Simulation summary

Task: estimate the harmonic transition-state theory on RPBE//rev-vdW-DF2 result for the reaction Mo((CH3)3CN)* + O* → Mo(CH3C(CH2)(CH3)N)* + OH* on Mo(110) (remark: the barrier may be far too high, as the path may not begin at the reactant's lowest pose).
Answer: log₁₀(k_−1/s⁻¹), reverse step, per site with θ = 1 for each reacting adsorbate, T = 300 °C 5.3

Task: estimate the ωB97M-V/SMD//B3LYP-D4 result for the first transition state in the aqueous cleavage of the Si-H bond of Si(OH)2F-H by HF (3 further explicit waters, etchant at 1 mol/L, associative path; at this point: Si-F forms and 2 H transfers).
Answer: Si-H WBO (bond to leaving group) 0.83, IAO partial charge of the central Si 1.74 e, IAO charge q(H) of the leaving atom -0.23 e and Si-F Wiberg bond order (forming bond) 0.17

Q: What does r2SCAN give for a pair made of interstitial carbon and a phosphorus-on-carbon substitution in 4H-SiC (P63mc) (4H, q = -1, C site (4 × Si at 1.88–1.90 Å)) (remark: such values missed their lab check)?
A: The initial-state C 1s ΔBE referenced to the defect-free host (1 atom, distance to defect center 4.1 Å, algebraic minimum over 2 nonequivalent sites at that distance) is -0.63 eV and the C 1s BE shift vs. defect-free bulk in the initial-state approximation (single atom 4.1 Å from the defect centre, higher-valued of 2 environments at this distance) is -0.45 eV.

Q: What does r²SCAN+rVV10 give for F adsorbed on clean Ru(0001), coverage 4.0 nm⁻² (0.76 nm² surface cell) (remark: from a provisional projection)?
A: The mean F–Ru pair ICOHP at the fcc adsorption site (added F coordinated by 3 Ru) is -1.37 eV and the mean ICOBI per F–Ru bond for F adsorbed in an fcc hollow and coordinated to 3 Ru is 0.16.

Q: What does rev-vdW-DF2 give for SiBrCl(a) → SiBr(a) + Cl(a) on the Si-terminated (111) face of TiSi2, Strukturbericht C54 (remark: not checked against measurements)?
A: The reaction energy at infinite separation of the adsorbed species is 0.10 eV.

Q: What does r2SCAN give for an In atom (bonded to 5 O; 2.90 Å from the defect) at an O vacancy holding two H (charge +2; as one H on metal and a hydroxyl; the missing O was bonded to 1 In, 1 Ga and 1 Zn; nearest metals Zn at 1.9 Å, Ga at 2.0 Å, In at 2.5 Å, Ga at 2.7 Å and Ga at 3.1 Å) in a-InGaZnO4 (remark: not checked against measurements; a learned potential made the glass; without the cell's charged background, about 0.2 eV higher per unit of positive charge; with the core hole its sign may differ)?
A: The initial-state In 1s core-level shift (CLS) from the mean In binding energy in the defect-free film is -0.12 eV and the In 1s BE shift (initial state only, same atom, defective minus pristine) is 0.08 eV.

Task: estimate the one-shot HSE06 on r²SCAN+rVV10 orbitals and geometries result for an unsupported (112) nanosheet comprising 8 cationic layers of t-Hf0.5Zr0.5O2 (P42/nmc) (2 O replaced (2 F for each) per 37 Å² surface cell per side, layer-by-layer Hf/Zr ordering, indices of the 3.6 × 3.6 × 5.2 Å bulk cell) (remark: not checked against measurements; rough, as the bare film leaves this phase).
Answer: oxygen-to-fluorine substitution energy of the bare film per O replaced by 2 F (reactant HF, byproduct H2O, negative if favorable) -2.372 eV

Task: estimate the transition-state theory on ωB97M-V//r²SCAN+rVV10 result for butanethiol adsorbed on α-cristobalite SiO2(101) with 4.9 NH2 per nm² (1.63 nm² cell) (remark: not checked against measurements; the slab has a lower form; the surface is metastable, as it has a lower form).
Answer: Arrhenius parameter Ea of molecular desorption at 250 °C 0.57 eV, log10 of the rate coefficient for molecular desorption in s⁻¹ at 150 °C 10.2, log10 of the rate coefficient for molecular desorption in s⁻¹ at 250 °C 11.5, log10 of the rate coefficient for molecular desorption in s⁻¹ at 350 °C 12.4 and log10 of the rate coefficient for molecular desorption in s⁻¹ at 450 °C 13.0

Task: estimate the RPBE//rev-vdW-DF2 result for the CN(ads) layer on hex-MoSi2(10-11) (Si-term.) (surface cell area 1.07 nm²) (remark: not checked against measurements; the surface itself rearranges; at best metastable in rev-vdW-DF2; may be far too high, as forms that rebuild the surface were set aside).
Answer: ΔEf per adsorbate at θ = 13.1 nm⁻² (ref. CH4(g), NH3(g), H2(g)) 3.23 eV and ΔEf per adsorbate at θ = 15.0 nm⁻² (ref. CH4(g), NH3(g), H2(g)) 3.66 eV

Task: estimate the r²SCAN+rVV10 result for a surface O atom (bonded to 2 Hf, and to Si of the adsorbate; 0.1 Å above the adsorbate-free surface's top heavy atom) beside reacted trisilylamine (split into SiH3 (on O) and H6NSi2 (on Hf)) on bare m-HfO2(-111) surface (adsorption density 0.76 nm⁻²) (remark: other products may be lower).
Answer: bonded O–Hf distance 2.18 Å and length of the O-Si bond to the adsorbed species 1.64 Å

Q: What does r²SCAN+rVV10 give for Mg-Hf co-doped wurtzite GaN with 16.7% Mg and 16.7% Hf on the cation sites ((0001) film, -2% biaxial strain, one Ga32Mg8Hf8N48 SQS)?
A: The cell volume normalised by the number of cation sites is 23.67 Å^3, the lattice constant ratio (c/a) is 1.649, the ⟨u⟩ is 0.3756 and the in-plane film stress, averaged over the two in-plane directions (tensile > 0) is -6.9 GPa.

Task: estimate the r2SCAN result for an O atom (bonded to 3 In; 2.47 Å from the defect) at interstitial H (charge -1; as a hydroxyl; nearest metals Ga at 2.3 Å, In at 2.7 Å, In at 2.7 Å, Zn at 3.1 Å and In at 3.2 Å) in amorphous indium gallium zinc oxide with an atomic ratio of In:Ga:Zn = 3:1:2 (remark: such values missed their lab check; a learned potential made the glass; metals trap two of the electrons, and in HSE06 such forms are almost never as stable as charge +1; includes a lasting rearrangement of the glass).
Answer: ¹⁷O NMR quadrupolar coupling parameter C_Q 5.22 MHz and quadrupole asymmetry parameter η 0.43